{"compound": "Tl2CdPbS4", "space_group": "I-42m", "method": "DFT (r2SCAN)", "D_calc [g/cm3]": 6.704, "average nearest-neighbor distance [Å]": 2.739, "cell length a [Å]": 7.878, "unit-cell parameter c [Å]": 6.837, "⟨d_NN⟩ (Pb site, 4-fold coordination) [Å]": 2.521}
{"compound": "NaLiHfF6", "space_group": "P312", "method": "RPA@r2SCAN", "formation energy per atom [eV per atom]": -3.6}
{"compound": "VRuCo2", "space_group": "P4/mmm", "method": "vdW-DF-cx", "remark": "doubtful: it includes the strain energy of another functional's geometry", "formation energy per atom [eV per atom]": -0.2}
{"compound": "In3GaSe3S", "space_group": "Cm", "system": "-1% biaxial strain in the (100) plane", "method": "DFT-LDA", "electron band mass [m0]": 0.12}
{"compound": "Sc4PdPt2Ga", "space_group": "R-3m", "method": "DFT (r2SCAN)", "V/N [Å^3/atom]": 18}
{"compound": "C3Si", "space_group": "Pmma", "system": "under biaxial strain of +3% in the (001) plane", "method": "r2SCANh", "theoretical direct band gap [eV]": 1.600, "elastic strain energy [meV per atom]": 27.22, "half-trace of the in-plane stress tensor (compression negative) [GPa]": 17.57}
{"compound": "C15 HfFe2", "space_group": "Fd-3m", "method": "PET-OMat-S (machine-learned potential)", "polycrystalline longitudinal sound velocity [km/s]": 4.192, "polycrystalline transverse sound velocity [km/s]": 2.397, "Debye temperature from elastic constants [K]": 329.3}
{"compound": "CaBF5", "space_group": "Pmn2_1", "method": "SevenNet-0 (machine-learned potential)", "V/N [Å^3/atom]": 12}